Crystal, Space group, Case, Method, Remark, Result
Cs2I4O11, P21/c, "Ca on Cs's site, site 4e at 0.12 0.25 0.06", r2SCAN with HSE06 band edges, -, ZPL for capture of a valence-band hole (initial charge state -1) 2.27 eV; Franck–Condon shift for hole capture at charge -1 1.06 eV; mean energy of the phonons coupled to hole capture by a centre of charge -1 42 meV; classical energy barrier for hole capture by multiphonon emission at charge -1 0.35 eV; vertical emission energy for radiative hole capture by the -1 state 1.21 eV; emission bandwidth at 300 K for hole capture by a center of charge -1 0.60 eV
CuAu-I ordered InGaAs2, -, "substitutional tellurium impurity at the arsenic site complexed with the hydrogen interstitial, an ordered alloy", DFT-HSE06, the host may rearrange around Te_As–H_i(0), association energy (positive = bound) for (Te_As–H_i)^{×} from Te_As^{•} + H_i^{•} + 2 e⁻ 0.29 eV
InAlSb (In content 24.4%), "F-43m, No. 216", substitutionally disordered alloy, r2SCAN+rVV10, -, mean In–Sb NN distance 2.80 Å; mean Al–Sb NN distance 2.67 Å
tetragonal Rh3P2(111) surface, "P-4m2, No. 115", "P-terminated, with Rh beneath", DFT-r2SCAN, -, WF 4.9 eV